HSE06 predicts that the (100) surface of Ti5PtZn2 in I4/mmm (7.6 Å film) (remark: doubtful: it includes the strain energy of another functional's geometry) has a surface energy γ of 1.9 J/m². MACE-MPA-0 (machine-learned potential) predicts that a Sc3GeS2(11-20) slab in P-3m1 (5.6 Å thick layer) has a surface energy γ of 1.1 J/m². SevenNet-0 (machine-learned potential) gives a Sn4AuNi2(11-20) slab in R-3m (10.5 Å thick layer) a surface energy γ of 0.6 J/m². HSE12s gives the (110) surface of Lu3Ru2Ge3 in Cmcm (7.8 Å film) (remark: doubtful: it includes the strain energy of another functional's geometry) a surface energy γ of 1.9 J/m².